Computed values

With r2SCAN, we obtain for TlSe-type In₀.₅Ga₀.₅Te (I4/mcm, No. 140) (ε_biax = -3% in the (100) plane) a calculated Eg of 0.00 eV.